First-principles data

WC (space group P63mc) by PBEsol => mean density of states in a window of roughly ±0.4 eV centred on EF 0.527 states/eV per atom
V5B2Si (space group I4/mcm), +2% biaxial strain in the (001) plane by LDA => mean density of states in a window of roughly ±0.4 eV centred on EF 0.496 states/eV per atom, strain energy per atom 14.48 meV/atom, average in-plane stress (tensile positive) 10.47 GPa
Ruddlesden-Popper Sr₃Mo₂O₇, under biaxial strain of +2% in the (001) plane by PBE => mean density of states in a window of roughly ±0.4 eV centred on EF 0.363 states/eV per atom, average in-plane stress (tensile positive) 5.246 GPa
Hf₃Pb₃C₄Ge₂ (space group P3m1) by LDA => mean density of states in a window of roughly ±0.4 eV centred on EF 0.375 states/eV per atom
Mo3WSi8 (space group Immm) by PBEsol => mean density of states in a window of roughly ±0.4 eV centred on EF 0.126 states/eV per atom
Hf₄ZrW₃C₈ (space group Cm), under biaxial strain of +1.2% in the (001) plane by r2SCAN => mean density of states in a window of roughly ±0.4 eV centred on EF 0.249 states/eV per atom
Co2Si-type dinickel germanide by PBE => mean density of states in a window of roughly ±0.4 eV centred on EF 0.466 states/eV per atom
C14 TiMn₂ by PBEsol => mean density of states in a window of roughly ±0.4 eV centred on EF 1.348 states/eV per atom, electron spin polarization in an energy window around EF 1.10 %, highest spin moment of any atom 0.093 μ_B
Co3S4 (space group Fd-3m), +2% biaxial strain in the (001) plane by PBEsol => mean density of states in a window of roughly ±0.4 eV centred on EF 0.633 states/eV per atom, strain energy per atom 6.892 meV/atom, average in-plane stress (tensile positive) 3.929 GPa
Ta₅NbC₆ (space group P-6), with the lattice vectors of Ta₅NbN₆ by PBE => mean density of states in a window of roughly ±0.4 eV centred on EF 0.560 states/eV per atom
NbW2MoS8 (space group P3m1), at 4 GPa by rVV10 (remark: doubtful) => mean density of states in a window of roughly ±0.4 eV centred on EF 0.187 states/eV per atom
PdNi₃Si₈ (space group Cmmm) by PBE => mean density of states in a window of roughly ±0.4 eV centred on EF 0.296 states/eV per atom
SnCdO₂ (space group Cm), Cm ordering, 33% unlike pairs by PBE => mean density of states in a window of roughly ±0.4 eV centred on EF 0.085 states/eV per atom, E − E(Cm order, 100% unlike pairs) 91.29 meV/atom
Hf₂Ti₃NbN₆ (space group C2/m), under biaxial strain of -2% in the (001) plane by PBEsol => mean density of states in a window of roughly ±0.4 eV centred on EF 0.384 states/eV per atom, strain energy per atom 17.76 meV/atom, average in-plane stress (tensile positive) -14.13 GPa
Ti₃MoS₈ (space group P-6m2) by PBE+D3(BJ) (remark: doubtful) => mean density of states in a window of roughly ±0.4 eV centred on EF 0.264 states/eV per atom
Ni (space group Fm-3m), spins alternating (001) planes by PBE (remark: doubtful: the average over energy may be far from the value at the Fermi level itself, and can even change the other way) => mean density of states in a window of roughly ±0.4 eV centred on EF 2.151 states/eV per atom